Calculated properties

Within r²SCAN+U, MoKP₂O₇ in P2₁/c, no. 14 is found to have an elastic constant (C11) of 71.2 GPa, an elastic constant (C12) of 36.4 GPa, an elastic constant (C13) of 20.4 GPa, an elastic constant (C22) of 115 GPa, an elastic constant (C23) of 19.8 GPa and an elastic constant (C33) of 144 GPa. Au₃Ca₄ in R-3m, no. 166 was studied in r²SCAN, where its elastic constant (C11) equals 64.6 GPa, its elastic constant (C12) equals 36.2 GPa, its elastic constant (C13) equals 30.8 GPa, its elastic constant (C33) equals 59.2 GPa, its elastic constant (C44) equals 19.4 GPa and its elastic constant (C14) equals 3.1 GPa. AlPdNb₂ in P4/mmm, no. 123 was studied in r²SCAN (remark: elastically unstable), where its elastic constant (C11) equals 171 GPa, its elastic constant (C12) equals 212 GPa, its elastic constant (C13) equals 132 GPa, its elastic constant (C33) equals 262 GPa, its elastic constant (C44) equals 94.5 GPa and its elastic constant (C66) equals 92.0 GPa. La4SnSi3 in Cm was studied in r²SCAN, where its elastic constant (C11) equals 91.3 GPa, its elastic constant (C12) equals 40.4 GPa, its elastic constant (C13) equals 38.6 GPa, its elastic constant (C22) equals 113 GPa, its elastic constant (C23) equals 50.0 GPa and its elastic constant (C33) equals 125 GPa.